At the HSE06+rVV10 on r2SCAN+rVV10 geometries level, one K atom on free-standing monolayer 1H-WSe2 with two neighbouring Se vacancies in the upper face (remark: the same calculation in r2SCAN+rVV10 missed its lab check) shows an E<sub>bind</sub> at the most favourable binding site, free-atom reference, positive when bound of 2.50 eV, an E<sub>TS</sub> − E<sub>free</sub> atom for penetration through the sheet of 5.43 eV, an energy of the most strongly bound site measured from the adatom state on the pristine sheet of -1.35 eV and an energy difference between the penetration transition state and an adatom on the pristine sheet, positive if the transition state is higher of 6.57 eV. According to HSE06+rVV10 on r2SCAN+rVV10 geometries, single Al adatom on freestanding single-layer h-BN with an B-centred tetravacancy (central B and its three neighbours removed) (remark: the same calculation in r2SCAN+rVV10 missed its lab check) has an E<sub>bind</sub> at the most favourable binding site, free-atom reference, positive when bound of 1.29 eV, an E<sub>TS</sub> − E<sub>free</sub> atom for penetration through the sheet of 0.49 eV, an energy of the most strongly bound site measured from the adatom state on the pristine sheet of -0.97 eV and an energy difference between the penetration transition state and an adatom on the pristine sheet, positive if the transition state is higher of 0.81 eV. According to RPBE on r2SCAN+rVV10 geometries, single Rh atom on freestanding pristine monolayer 1H-MoSe<sub>2</sub> (remark: the same calculation in r2SCAN+rVV10 missed its lab check) has an E<sub>bind</sub> at the most favourable binding site, free-atom reference, positive when bound of 2.11 eV and an E<sub>TS</sub> − E<sub>free</sub> atom for penetration through the sheet of 0.20 eV. According to rev-vdW-DF2 on r2SCAN+rVV10 geometries, one In atom on free-standing pristine monolayer 1T-HfS2 (remark: the same calculation in r2SCAN+rVV10 missed its lab check) has an E<sub>bind</sub> at the most favourable binding site, free-atom reference, positive when bound of 2.28 eV. According to r2SCAN+rVV10, single Cd atom on freestanding pristine monolayer 1H-WS<sub>2</sub> (remark: this method missed its lab check) has an E<sub>bind</sub> at the most favourable binding site, free-atom reference, positive when bound of 0.21 eV, an E<sub>TS</sub> − E<sub>free</sub> atom for penetration through the sheet of 8.39 eV, a most favourable site energy per Cd atom relative to bulk Cd of 1.11 eV and an energy at the through-sheet saddle point with respect to bulk cadmium of 9.72 eV. At the r2SCAN+rVV10 level, one Na atom on free-standing pristine monolayer 1T-HfS2 (remark: this method missed its lab check) shows an E<sub>bind</sub> at the most favourable binding site, free-atom reference, positive when bound of 2.40 eV and a most favourable site energy per Na atom relative to bulk Na of -1.27 eV. According to HSE06+rVV10 on r2SCAN+rVV10 geometries, lone tungsten atom on a free-standing one-layer 1T-HfS<sub>2</sub> membrane with two S vacancies, one in each face and as near each other as possible (remark: the same calculation in r2SCAN+rVV10 missed its lab check) has an E<sub>bind</sub> at the most favourable binding site, free-atom reference, positive when bound of 5.30 eV, an E<sub>TS</sub> − E<sub>free</sub> atom for penetration through the sheet of -3.81 eV, an energy of the most strongly bound site measured from the adatom state on the pristine sheet of -0.99 eV and an energy difference between the penetration transition state and an adatom on the pristine sheet, positive if the transition state is higher of 0.50 eV. At the rev-vdW-DF2 on r2SCAN+rVV10 geometries level, pristine monolayer hexagonal BN (h-BN), free-standing, with a single copper atom on it (remark: the same calculation in r2SCAN+rVV10 missed its lab check) shows an E<sub>bind</sub> at the most favourable binding site, free-atom reference, positive when bound of 0.35 eV and an E<sub>TS</sub> − E<sub>free</sub> atom for penetration through the sheet of 6.16 eV. At the r²SCAN level, a pair of substitutional Cl and S atoms on the Cu sublattice of copper (Fm-3m) (periodic simulation cell of 108 sites) (remark: this method missed its lab check on indium's pairs in Cu and Ag; the two sharing one site, which wasn't tried, may be lower; the interaction reaches far, so further shells and periodic images may matter) shows a maximum binding energy among the configurations examined (attraction positive) of 0.494 eV. At the rev-vdW-DF2 on r2SCAN+rVV10 geometries level, isolated Zn atom on free-standing monolayer 1H-MoS<sub>2</sub> with one ring bounded by three vacant S columns (remark: the same calculation in r2SCAN+rVV10 missed its lab check) shows an E<sub>bind</sub> at the most favourable binding site, free-atom reference, positive when bound of 1.99 eV, an E<sub>TS</sub> − E<sub>free</sub> atom for penetration through the sheet of -0.20 eV, an energy of the most strongly bound site measured from the adatom state on the pristine sheet of -1.84 eV and an energy difference between the penetration transition state and an adatom on the pristine sheet, positive if the transition state is higher of -0.05 eV. According to rev-vdW-DF2 on r2SCAN+rVV10 geometries, V adatom on a free-standing 1H-MoS<sub>2</sub> monolayer containing a single top-layer S vacancy (remark: the same calculation in r2SCAN+rVV10 missed its lab check) has an E<sub>bind</sub> at the most favourable binding site, free-atom reference, positive when bound of 4.34 eV, an E<sub>TS</sub> − E<sub>free</sub> atom for penetration through the sheet of -1.25 eV, an energy of the most strongly bound site measured from the adatom state on the pristine sheet of -1.69 eV and an energy difference between the penetration transition state and an adatom on the pristine sheet, positive if the transition state is higher of 1.41 eV. According to rev-vdW-DF2 on r2SCAN+rVV10 geometries, single Pb atom on freestanding pristine monolayer 1H-MoS<sub>2</sub> (remark: the same calculation in r2SCAN+rVV10 missed its lab check) has an E<sub>bind</sub> at the most favourable binding site, free-atom reference, positive when bound of 1.16 eV and an E<sub>TS</sub> − E<sub>free</sub> atom for penetration through the sheet of 5.76 eV.